Calculated properties

When TaNbCo2Si2 [P-4m2] (+0.75% biaxial strain in the (001) plane) is calculated with MACE-MPA-0 (machine-learned potential), the strain energy per atom is 1.584 meV per atom and the mean biaxial stress (tension positive) is 2.210 GPa.
When Cs3NaMoWO8 [P3m1] (-1% biaxial strain in the (0001) plane) is calculated with r2SCAN, the strain energy per atom is 0.871 meV per atom and the mean biaxial stress (tension positive) is -0.689 GPa.
When BaTiP2S8 [P-3] (+1.5% biaxial strain in the (0001) plane) is calculated with PET-OMat-S+D3(BJ) (machine-learned potential), the strain energy per atom is 2.599 meV per atom and the mean biaxial stress (tension positive) is 1.331 GPa.
When PdNi2AgSn2 [Cmmm] (+1.6% biaxial strain in the (100) plane) is calculated with PET-OMat-S (machine-learned potential), the strain energy per atom is 4.107 meV per atom and the mean biaxial stress (tension positive) is 2.288 GPa.
When wurtz-kesterite Ag2ZnSiS4 (+3% biaxial strain in the (010) plane, other dimensions held) is calculated with MACE-MPA-0 (machine-learned potential), the strain energy per atom is 15.39 meV per atom and the mean biaxial stress (tension positive) is 3.545 GPa.
We ran r2SCAN on Au2HgSiS3Te [Cm] (+0.75% biaxial strain in the (001) plane) and found that its strain energy per atom is 0.283 meV per atom and its mean biaxial stress (tension positive) is 0.235 GPa.
We ran PBEsol+D3 on Ba2MgF6 [I4/mmm] (+0.75% biaxial strain in the (001) plane) and found that its strain energy per atom is 0.649 meV per atom and its mean biaxial stress (tension positive) is 0.927 GPa.
We ran SevenNet-l3i5 (machine-learned potential) on B2 VRu [Pm-3m] (+3% biaxial strain in the (110) plane, other dimensions held) and found that its strain energy per atom is 36.86 meV per atom and its mean biaxial stress (tension positive) is 13.25 GPa.
When Cu3Au-type Mn3Ge (+1% biaxial strain in the (001) plane) is calculated with HSE06 (remark: doubtful), the strain energy per atom is 1.287 meV per atom and the mean biaxial stress (tension positive) is 1.166 GPa.
When CuAlSnSe4 [I-4] (+2% biaxial strain in the (001) plane) is calculated with PBEsol, the strain energy per atom is 3.001 meV per atom and the mean biaxial stress (tension positive) is 0.959 GPa.
When SrCa5O6 [C2/m] (-1.5% biaxial strain in the (001) plane) is calculated with SevenNet-0 (machine-learned potential), the strain energy per atom is 4.347 meV per atom and the mean biaxial stress (tension positive) is -3.202 GPa.
When NiSn4 [I4/mmm] (+2.4% biaxial strain in the (001) plane, other dimensions held) is calculated with MACE-MPA-0 (machine-learned potential), the strain energy per atom is 12.39 meV per atom and the mean biaxial stress (tension positive) is 3.214 GPa.
When BaCa2P2 [P-3m1] (+3% uniaxial strain along [11-20]) is calculated with LDA, the strain energy per atom is 4.296 meV per atom and the applied uniaxial stress (σ > 0 for tension) is 1.637 GPa.
When NiAs-type MgTe [P6_3/mmc] (+1.5% biaxial strain in the (11-20) plane) is calculated with PBEsol, the strain energy per atom is 3.222 meV per atom and the mean biaxial stress (tension positive) is 1.319 GPa.
We ran MACE-MPA-0 (machine-learned potential) on Ta5Pd2 [I4/mmm] (+2.4% biaxial strain in the (001) plane, other dimensions held) and found that its strain energy per atom is 25.63 meV per atom and its mean biaxial stress (tension positive) is 9.175 GPa.
When GeTe2 [Pbcn] (+2.25% shear strain between [100] and [001]) is calculated with PBEsol, the strain energy per atom is 0.966 meV per atom and the τ_shear is 0.482 GPa.